LDA predicts that ordered Ge0.375Si0.625 (I-42m) (remark: doubtful: it includes the strain energy of another functional's geometry) has an E_f of 0.02 eV/atom.
GAM predicts that Hf6Te7Se5 (Pm) (remark: doubtful: it includes the strain energy of another functional's geometry) has an E_f of -0.53 eV/atom.
PBEsol predicts that SrLaBiZrO6 (R3) has an E_f of -2.85 eV/atom.
LDA gives the Ru-Rh-Pt compound Ru4RhPt3 (P4mm) (remark: doubtful: it includes the strain energy of another functional's geometry) an E_f of 0.03 eV/atom.
PET-OMat-S (machine-learned potential) gives the Au-Zn-Cu compound Au3Zn2Cu6 (C2/m) an E_f of -0.10 eV/atom.
SOGGA gives HMnCl3 (P-1) (remark: not the ground state; doubtful: it includes the strain energy of another functional's geometry) an E_f of -0.82 eV/atom.
PBEsol gives the Zr-Rh compound ZrRh2 (Pnma) an E_f of -0.73 eV/atom.
PBEsol gives ordered Cs0.5Rb0.5KLu2P2O (Amm2) an E_f of -1.50 eV/atom.
r2SCAN gives YScAsTe (Cm) an E_f of -1.64 eV/atom.
PBEsol predicts that ordered Zr0.5Ti1.5V3Ir (R3m) has an E_f of -0.40 eV/atom.
TM gives ordered Mg2Al1.5Ga0.5S5 (Cm) (remark: doubtful: it includes the strain energy of another functional's geometry) an E_f of -1.26 eV/atom.
r2SCAN+D3(BJ) gives PtSSe (Pm) an E_f of -0.48 eV/atom.
r2SCAN+rVV10 predicts that NaCrSe2 (sodium chromium selenide) (R3m) (remark: doubtful: it includes the strain energy of another functional's geometry) has an E_f of -1.08 eV/atom.
PET-OMat-S (machine-learned potential) predicts that LaNiGe3 (lanthanum nickel germanide) (I4mm) has an E_f of -0.63 eV/atom.
HSE06 gives GaB4As3PSb (P1) an E_f of -0.07 eV/atom.
PBEsol gives CuAgIn12Bi2 (I4/mmm) an E_f of 0.07 eV/atom.
PBEsol gives the Zn-W-Cu compound Zn2WCu12 (C2/m) an E_f of 0.15 eV/atom.
optB88-vdW gives W4Ru6NiPt (P1) (remark: doubtful: it includes the strain energy of another functional's geometry) an E_f of 0.08 eV/atom.
AM05 gives ordered Hf0.5Ti0.5Ge2 (Amm2) (remark: doubtful: it includes the strain energy of another functional's geometry) an E_f of -0.51 eV/atom.
TM gives Fe6NiPtN2 (iron nickel platinum nitride) (Fm-3m) an E_f of -0.10 eV/atom.
r2SCAN+SOC gives Hf2ZrVN4 (hafnium zirconium vanadium nitride) (R3m) (remark: doubtful: it includes the strain energy of another functional's geometry) an E_f of -1.68 eV/atom.
MACE-MPA-0 (machine-learned potential) predicts that CsMnBiCl6 (P312) has an E_f of -1.44 eV/atom.
r2SCAN gives Ca3Mg2In2 (Immm) an E_f of -0.35 eV/atom.
r2SCAN predicts that the Ni-In-Ga compound Ni2InGa2 (P-3m1) has an E_f of -0.29 eV/atom.
HSE06 gives LaPtGe2 (lanthanum platinum germanide) (Cmcm) (remark: doubtful: it includes the strain energy of another functional's geometry) an E_f of -1.07 eV/atom.
optB86b-vdW predicts that AgAlTe2 (I-42d) (remark: doubtful: it includes the strain energy of another functional's geometry) has an E_f of -0.30 eV/atom.
LDA predicts that ZrZn3 (P63/mmc) (remark: doubtful: it includes the strain energy of another functional's geometry) has an E_f of -0.31 eV/atom.
PET-OMat-S (machine-learned potential) predicts that ordered In0.25Ga0.75As0.375P0.125Sb0.5 (Fmm2) has an E_f of -0.19 eV/atom.
r2SCAN predicts that ordered Hf0.5Zr2.5AuN (I4/mmm) has an E_f of -1.07 eV/atom.
N12 predicts that the Mg-Hf-Zr compound Mg3Hf3Zr (P6_3/m) (remark: doubtful: it includes the strain energy of another functional's geometry) has an E_f of 0.10 eV/atom.
r2SCAN+SOC gives NbMoN (P4/nmm) (remark: doubtful: it includes the strain energy of another functional's geometry) an E_f of -0.90 eV/atom.
PET-OMat-S (machine-learned potential) predicts that BaAgVTe3 (P21/m) has an E_f of -0.71 eV/atom.